free-standing (101) slab of tetragonal (P42/nmc) HfO₂ with 8 cation layers, indexing cell: 3.6 × 3.6 × 5.2 Å, adsorbates: none
functional: r²SCAN+rVV10
remark: not checked against measurements; the k-mesh can miss a band edge
average ionization potential of the two surfaces: 7.15 eV
electron affinity E_vac − E_C (avg. of both sides): 2.42 eV
computed E_g (counting any surface states): 4.74 eV

freestanding (011)-oriented ZrO₂ thin film 8 cation layers thick, cut from the ferroelectric orthorhombic Pca2_1 phase, polarization along c, HF adsorbed on both sides, 1 per side per 38 Å² surface cell
functional: one-shot HSE06 on r²SCAN+rVV10 orbitals and geometries
remark: this method missed its lab check; it may have no barrier to the lower form; sensitive to the arrangement of H; only metastable; the k-mesh can miss a band edge
bulk-based ionization potential (IP) of the positive polar face: 7.77 eV
bulk-referenced IP on the negative side of the polarization: 9.57 eV

freestanding (100)-oriented Hf₀.₅Zr₀.₅O₂ thin film 6 cation layers thick, cut from the ferroelectric orthorhombic Pca2_1 phase, polar axis c, Hf and Zr in alternate planes, with 1 × (3 O replaced by 2 N) on each face per 26 Å² cell
functional: HSE06 on r²SCAN+rVV10 geometries
remark: not checked against measurements; the k-mesh can miss a band edge
ionization energy at the positive polar face: 6.88 eV
IP (P⁻ surface): 7.15 eV
χ (P⁺ surface): 2.98 eV
depth of the conduction band minimum below the vacuum level of the negative polar face: 3.25 eV
computed E_g (counting any surface states): 3.89 eV